Relaxed structures from a DFT study of these cases:
- the reaction CuCl(PMe3)* + H* (on O) → Cu vacancy holding 1 H + CuCl(PMe3)(g) at a top Cu atom (originally bonded to 1 O) on bare Cu2O(111)
- the reaction Cu* + HCl(g) + PMe3(g) → Cu vacancy holding 1 H + CuCl(PMe3)(g) at a top Cu atom (originally bonded to 1 O) on bare Cu2O(111)
- the vacancy left by removing a top Cu atom (originally bonded to 1 O) and putting 1 H in its place on bare Cu2O(111)
- the etch reaction 1/2 Cu2O(s) + HCl(g) + PMe3(g) → CuCl(PMe3)(g) + 0.5 H2O(g) of bulk Cu2O (Pn-3m)
- a top Cu atom (originally bonded to 1 O) carrying 1 Cl and 1 PMe3 (the surface has 1 H on its O atoms) on bare Cu2O(111)

They can include metastable forms and reference structures, such as a clean host or a free molecule. Learned potentials proposed many of the starting structures, and made any amorphous part.

A slab (C3ClCu64H10O32P), relaxed in r2SCAN+rVV10 with the first 48 atoms held:
111
Lattice="11.9648 0 0 -5.9824 10.3618 0 0 0 27.5" pbc="T T F"
O 3.5 1.739 6
O 9.482 1.739 6
O 0.509 6.92 6
O 6.491 6.92 6
Cu -1.04 2.603 6.627
Cu 4.942 2.603 6.627
Cu -4.031 7.784 6.627
Cu 1.951 7.784 6.627
Cu 3.378 0.077 6.687
Cu 9.361 0.077 6.687
Cu 2.124 2.662 6.716
Cu 8.107 2.662 6.716
Cu 0.387 5.258 6.687
Cu 6.369 5.258 6.687
Cu -0.867 7.843 6.716
Cu 5.116 7.843 6.716
O 0.505 3.472 7.111
O 6.487 3.472 7.111
O -2.486 8.653 7.111
O 3.496 8.653 7.111
Cu -2.011 4.684 7.224
Cu 3.971 4.684 7.224
Cu -5.002 9.865 7.224
Cu 0.98 9.865 7.224
O -0.15 0.395 8.472
O 5.833 0.395 8.472
O -3.141 5.576 8.472
O 2.841 5.576 8.472
Cu 0.05 3.676 8.914
Cu 6.032 3.676 8.914
Cu -2.941 8.857 8.914
Cu 3.041 8.857 8.914
Cu 1.334 1.229 9.211
Cu 4.325 1.218 9.158
Cu 7.316 1.229 9.211
Cu 10.307 1.218 9.158
Cu -1.658 6.41 9.211
Cu 1.334 6.399 9.158
Cu 4.325 6.41 9.211
Cu 7.316 6.399 9.158
Cu 2.772 3.872 9.252
Cu 8.754 3.872 9.252
Cu -0.219 9.053 9.252
Cu 5.763 9.053 9.252
O 2.842 2.11 9.836
O 8.824 2.11 9.836
O -0.149 7.291 9.836
O 5.833 7.291 9.836
O 5.631 3.806 10.716
O 2.74 8.943 10.738
O -3.203 9.034 10.729
O -0.116 3.831 10.754
Cu -1.732 10.07 11.22
Cu 7.167 4.642 11.312
Cu -1.629 4.713 11.35
Cu -3.178 7.272 11.341
Cu -0.164 2.102 11.425
Cu 2.779 7.214 11.443
Cu 4.246 9.799 11.434
Cu -4.693 9.879 11.436
Cu 1.28 9.873 11.422
Cu 5.737 2.103 11.475
Cu 1.355 4.739 11.488
Cu 4.182 4.698 11.477
Cu 8.754 1.888 11.645
Cu 2.863 2.122 11.681
Cu 5.956 7.42 11.67
O 8.719 5.48 11.845
Cu -0.203 7.042 11.753
O 5.778 0.373 12.121
O 11.726 0.36 12.056
O 2.793 5.578 12.251
Cu -0.592 9.127 13.131
O 8.735 1.806 13.47
O 2.875 2.083 13.53
Cu -0.097 5.386 13.475
O 6.117 7.566 13.508
Cu 7.334 3.006 13.621
Cu 1.184 7.575 13.597
Cu 3.094 0.268 13.725
Cu 4.417 3.081 13.68
Cu -3.008 5.458 13.679
Cu 6.062 5.737 13.718
Cu 4.355 8.129 13.712
Cu -4.131 8.274 13.651
Cu 2.775 10.316 13.729
Cu 10.28 2.762 13.824
Cu 1.23 2.868 13.785
Cu -0.062 0.346 13.908
O -2.45 8.905 14.047
O 5.909 3.995 14.11
Cu -1.329 7.243 14.171
O 2.66 8.561 14.175
O -0.251 3.727 14.329
H 6.46 1.047 15.131
O -2.316 5.963 15.323
H -1.713 5.261 15.606
Cu 10.082 0.816 15.769
H 0.791 9.855 15.926
Cl 0.2 0.191 16.024
C 6.668 0.568 16.093
H 7.687 3.505 16.152
H 5.831 0.758 16.77
P 8.215 1.229 16.795
C 7.842 2.983 17.1
H 8.679 3.453 17.617
H 6.937 3.082 17.704
H 2.36 9.78 18.386
C 8.225 0.499 18.467
H 7.295 0.723 18.992
H 9.067 0.895 19.034

A slab (C3ClCu64H10O32P), relaxed in r2SCAN+rVV10 with the first 48 atoms held:
111
Lattice="11.9648 0 0 -5.9824 10.3618 0 0 0 27.5" pbc="T T F"
O 3.5 1.739 6
O 9.482 1.739 6
O 0.509 6.92 6
O 6.491 6.92 6
Cu -1.04 2.603 6.627
Cu 4.942 2.603 6.627
Cu -4.031 7.784 6.627
Cu 1.951 7.784 6.627
Cu 3.378 0.077 6.687
Cu 9.361 0.077 6.687
Cu 2.124 2.662 6.716
Cu 8.107 2.662 6.716
Cu 0.387 5.258 6.687
Cu 6.369 5.258 6.687
Cu -0.867 7.843 6.716
Cu 5.116 7.843 6.716
O 0.505 3.472 7.111
O 6.487 3.472 7.111
O -2.486 8.653 7.111
O 3.496 8.653 7.111
Cu -2.011 4.684 7.224
Cu 3.971 4.684 7.224
Cu -5.002 9.865 7.224
Cu 0.98 9.865 7.224
O -0.15 0.395 8.472
O 5.833 0.395 8.472
O -3.141 5.576 8.472
O 2.841 5.576 8.472
Cu 0.05 3.676 8.914
Cu 6.032 3.676 8.914
Cu -2.941 8.857 8.914
Cu 3.041 8.857 8.914
Cu 1.334 1.229 9.211
Cu 4.325 1.218 9.158
Cu 7.316 1.229 9.211
Cu 10.307 1.218 9.158
Cu -1.658 6.41 9.211
Cu 1.334 6.399 9.158
Cu 4.325 6.41 9.211
Cu 7.316 6.399 9.158
Cu 2.772 3.872 9.252
Cu 8.754 3.872 9.252
Cu -0.219 9.053 9.252
Cu 5.763 9.053 9.252
O 2.842 2.11 9.836
O 8.824 2.11 9.836
O -0.149 7.291 9.836
O 5.833 7.291 9.836
O 5.623 3.792 10.716
O 2.735 8.943 10.737
O -3.207 9.032 10.728
O -0.112 3.832 10.756
Cu -1.741 10.076 11.224
Cu 7.157 4.633 11.314
Cu -3.184 7.269 11.335
Cu -0.164 2.103 11.431
Cu -1.63 4.701 11.352
Cu 4.244 9.795 11.432
Cu -4.693 9.882 11.438
Cu 1.27 9.866 11.421
Cu 5.726 2.088 11.476
Cu 1.359 4.743 11.486
Cu 4.185 4.703 11.476
Cu 2.797 7.22 11.458
Cu 8.772 1.907 11.647
Cu 2.829 2.094 11.682
Cu -0.202 7.028 11.747
Cu 5.939 7.424 11.67
O 8.714 5.472 11.833
O 5.772 0.36 12.135
O 11.721 0.359 12.056
O 2.795 5.578 12.256
Cu -0.618 9.11 13.136
O 8.733 1.827 13.472
O 2.824 2.063 13.533
Cu -0.077 5.389 13.474
O 6.101 7.541 13.511
Cu 7.305 3.001 13.603
Cu 1.184 7.573 13.589
Cu -4.137 8.244 13.648
Cu 3.054 0.243 13.705
Cu 4.37 3.06 13.667
Cu -3.011 5.454 13.663
Cu 6.038 5.707 13.693
Cu 4.339 8.124 13.694
Cu 2.776 10.333 13.718
Cu 10.273 2.789 13.839
Cu 1.193 2.876 13.799
Cu -0.085 0.326 13.908
O -2.454 8.887 14.04
O 5.866 3.969 14.1
Cu -1.343 7.225 14.18
O 2.648 8.577 14.165
O -0.267 3.758 14.37
H 6.452 1.044 15.115
O -2.334 5.935 15.32
H -1.725 5.231 15.585
Cu 10.069 0.818 15.769
H 0.786 9.852 15.908
Cl 0.181 0.172 16.024
C 6.657 0.564 16.077
H 7.665 3.503 16.143
H 5.816 0.75 16.75
P 8.198 1.228 16.787
C 7.817 2.982 17.091
H 8.651 3.454 17.61
H 6.91 3.078 17.692
H 2.342 9.781 18.379
C 8.202 0.5 18.459
H 7.268 0.72 18.98
H 9.039 0.899 19.032

A slab (C3ClCu64H10O32P), relaxed in r2SCAN+rVV10 with the first 48 atoms held:
111
Lattice="11.9648 0 0 -5.9824 10.3618 0 0 0 27.5" pbc="T T F"
O 3.5 1.739 6
O 9.482 1.739 6
O 0.509 6.92 6
O 6.491 6.92 6
Cu -1.04 2.603 6.627
Cu 4.942 2.603 6.627
Cu -4.031 7.784 6.627
Cu 1.951 7.784 6.627
Cu 3.378 0.077 6.687
Cu 9.361 0.077 6.687
Cu 2.124 2.662 6.716
Cu 8.107 2.662 6.716
Cu 0.387 5.258 6.687
Cu 6.369 5.258 6.687
Cu -0.867 7.843 6.716
Cu 5.116 7.843 6.716
O 0.505 3.472 7.111
O 6.487 3.472 7.111
O -2.486 8.653 7.111
O 3.496 8.653 7.111
Cu -2.011 4.684 7.224
Cu 3.971 4.684 7.224
Cu -5.002 9.865 7.224
Cu 0.98 9.865 7.224
O -0.15 0.395 8.472
O 5.833 0.395 8.472
O -3.141 5.576 8.472
O 2.841 5.576 8.472
Cu 0.05 3.676 8.914
Cu 6.032 3.676 8.914
Cu -2.941 8.857 8.914
Cu 3.041 8.857 8.914
Cu 1.334 1.229 9.211
Cu 4.325 1.218 9.158
Cu 7.316 1.229 9.211
Cu 10.307 1.218 9.158
Cu -1.658 6.41 9.211
Cu 1.334 6.399 9.158
Cu 4.325 6.41 9.211
Cu 7.316 6.399 9.158
Cu 2.772 3.872 9.252
Cu 8.754 3.872 9.252
Cu -0.219 9.053 9.252
Cu 5.763 9.053 9.252
O 2.842 2.11 9.836
O 8.824 2.11 9.836
O -0.149 7.291 9.836
O 5.833 7.291 9.836
O -0.208 3.841 10.748
O 2.631 8.993 10.728
O -3.093 9.158 10.748
O 5.71 3.698 10.752
Cu -1.729 4.739 11.345
Cu 5.819 1.852 11.445
Cu -0.248 2.082 11.38
Cu 1.325 4.721 11.401
Cu 4.272 4.684 11.45
Cu 7.163 4.685 11.368
Cu -3.206 7.423 11.394
Cu 4.175 9.776 11.425
Cu -4.67 9.876 11.416
Cu 2.771 7.266 11.458
Cu 1.088 9.947 11.493
Cu -1.47 10.002 11.482
Cu 8.599 1.892 11.624
Cu 3.126 1.967 11.623
Cu -0.23 7.486 11.638
Cu 5.768 7.267 11.655
O 8.685 5.636 11.891
O 11.695 0.319 11.989
O 2.793 5.55 12.109
Cu 5.807 0.402 13.359
O 8.705 1.913 13.437
O 2.995 2.082 13.436
Cu 1.371 2.908 13.427
Cu -0.336 5.493 13.511
O -0.318 7.322 13.453
O 5.799 7.264 13.481
Cu 10.235 2.922 13.662
Cu 8.909 5.152 13.653
Cu 4.203 8.167 13.685
Cu 1.191 8.327 13.729
Cu 8.588 0.135 13.793
Cu 3.002 0.311 13.84
Cu -0.249 0.583 13.825
Cu 4.604 2.838 13.807
Cu 7.156 2.787 13.835
Cu 5.94 5.443 13.753
Cu -4.637 8.227 13.795
Cu -1.775 8.346 13.822
O -0.124 3.759 13.999
O 2.734 8.852 14.479
O 5.891 3.829 14.562
O -3.239 9.06 14.552
H 2.391 5.58 14.694
O 9.367 4.471 15.267
H 3.544 4.751 15.744
C 2.718 5.467 15.733
H 8.571 4.276 15.777
Cl -0.262 1.005 15.92
Cu 0.349 3.164 15.886
H -0.23 6.502 16.019
H 3.071 6.436 16.097
P 1.358 4.845 16.776
C 0.264 6.289 16.969
H 0.834 7.166 17.285
H -0.514 6.066 17.699
H 2.888 3.895 18.381
C 2.139 4.687 18.414
H 2.618 5.623 18.707
H 1.386 4.418 19.154

A slab (C3ClCu64H10O32P, net moment 2 μB), relaxed in r2SCAN+rVV10 with the first 48 atoms held:
111
Lattice="11.9648 0 0 -5.9824 10.3618 0 0 0 27.5" pbc="T T F"
O 3.5 1.739 6
O 9.482 1.739 6
O 0.509 6.92 6
O 6.491 6.92 6
Cu -1.04 2.603 6.627
Cu 4.942 2.603 6.627
Cu -4.031 7.784 6.627
Cu 1.951 7.784 6.627
Cu 3.378 0.077 6.687
Cu 9.361 0.077 6.687
Cu 2.124 2.662 6.716
Cu 8.107 2.662 6.716
Cu 0.387 5.258 6.687
Cu 6.369 5.258 6.687
Cu -0.867 7.843 6.716
Cu 5.116 7.843 6.716
O 0.505 3.472 7.111
O 6.487 3.472 7.111
O -2.486 8.653 7.111
O 3.496 8.653 7.111
Cu -2.011 4.684 7.224
Cu 3.971 4.684 7.224
Cu -5.002 9.865 7.224
Cu 0.98 9.865 7.224
O -0.15 0.395 8.472
O 5.833 0.395 8.472
O -3.141 5.576 8.472
O 2.841 5.576 8.472
Cu 0.05 3.676 8.914
Cu 6.032 3.676 8.914
Cu -2.941 8.857 8.914
Cu 3.041 8.857 8.914
Cu 1.334 1.229 9.211
Cu 4.325 1.218 9.158
Cu 7.316 1.229 9.211
Cu 10.307 1.218 9.158
Cu -1.658 6.41 9.211
Cu 1.334 6.399 9.158
Cu 4.325 6.41 9.211
Cu 7.316 6.399 9.158
Cu 2.772 3.872 9.252
Cu 8.754 3.872 9.252
Cu -0.219 9.053 9.252
Cu 5.763 9.053 9.252
O 2.842 2.11 9.836
O 8.824 2.11 9.836
O -0.149 7.291 9.836
O 5.833 7.291 9.836
O 2.636 8.979 10.733
O -3.096 9.171 10.746
O 5.725 3.666 10.755
O -0.191 3.835 10.76
Cu 7.179 4.67 11.343
Cu -1.706 4.758 11.332
Cu -0.247 2.082 11.403
Cu 1.344 4.711 11.425
Cu 4.295 4.668 11.443
Cu 2.8 7.248 11.448
Cu -3.205 7.434 11.387
Cu 4.181 9.773 11.415
Cu -4.674 9.882 11.425
Cu 1.07 9.934 11.448
Cu 5.828 1.815 11.457
Cu -1.458 10 11.461
Cu 8.687 1.877 11.631
Cu 3.09 1.971 11.626
Cu -0.243 7.436 11.641
Cu 5.783 7.256 11.659
O 8.693 5.642 11.868
O 11.69 0.317 12.013
O 2.823 5.539 12.113
Cu 5.825 0.328 13.348
O 8.77 1.819 13.447
O 3.017 2.055 13.444
Cu 1.405 2.908 13.463
Cu -0.291 5.469 13.536
O 5.815 7.236 13.484
O -0.324 7.297 13.458
Cu 8.898 5.078 13.603
Cu 5.972 5.41 13.718
Cu 4.208 8.108 13.712
Cu -0.23 0.609 13.845
Cu 7.184 2.681 13.767
Cu 4.632 2.81 13.79
Cu -4.632 8.219 13.794
Cu 1.204 8.249 13.778
Cu -1.78 8.32 13.835
Cu 8.627 0.06 13.86
Cu 2.987 0.287 13.857
Cu 10.267 2.842 13.856
O -0.094 3.743 14.046
O 5.962 3.779 14.497
O 2.743 8.771 14.527
O -3.238 9.037 14.575
H 2.6 5.545 14.713
O 9.372 4.245 15.161
H 8.58 3.96 15.636
C 2.939 5.43 15.747
H 3.758 4.706 15.752
Cl -0.215 1.051 15.941
Cu 0.536 3.172 15.925
H 3.305 6.396 16.107
H 0.034 6.522 16.053
P 1.583 4.824 16.803
C 0.518 6.291 17.004
H 1.107 7.154 17.323
H -0.265 6.084 17.735
H 3.12 3.865 18.395
C 2.379 4.664 18.433
H 2.871 5.597 18.716
H 1.633 4.405 19.184
